Simulation summary

Compound  Symmetry  Case  Theory  Remark  Energy of the lowest-lying plasmon mode for the most conducting or the mean polarization [eV]
Tm26S33  Cm  wavelength: 633, thickness: 10  r²SCAN, for the best-conducting or the mean polarisation  -  1.92
Cu2Zn3Se5  R3m  -  r²SCAN, for the best-conducting or the mean polarisation  -  1.70
Li2B  Cmcm  -  r²SCAN, for the best-conducting or the mean polarisation  -  7.50
B2 HfCo  Pm-3m  -  r²SCAN+rVV10, for the best-conducting or the mean polarisation  above a zero of ε1 at 1.37 eV that is too damped to count  18.20